First-principles data

PtPS (#198)
functional: DFT-PBEsol
volume: 16.2 Å³/atom

SnPt3Se8 (#164), Va_Se^{0} center (site 1 of 4), relative to the pure elements, supercell of 36 atoms
functional: HSE06+D3(BJ)
remark: doubtful: it includes the strain energy of another functional's geometry
defect formation energy: 2.54 eV

Nb2Mo3 (#12), (100) surface plane, slab thickness = 12.9 Å
functional: DFT (r2SCAN)
mean distance to the nearest neighbour: 2.648 Å
distance between the film's outermost nuclei: 11.40 Å
shortest distance between two atoms: 2.548 Å

Cr23C6 (Fm-3m)
functional: optB88-vdW
remark: doubtful: it includes the strain energy of another functional's geometry
energy of formation: -0.10 eV/atom
experiment: formation enthalpy = -0.11738 eV/atom (298 K)